{"compound": "Ba2CuZr3F20", "space_group": "P1", "method": "HSE06", "calculated energy band gap [eV]": 3.88}
{"compound": "BaLa7Mg5Nb3O24", "space_group": "P1", "method": "HSE06", "calculated energy band gap [eV]": 4.84}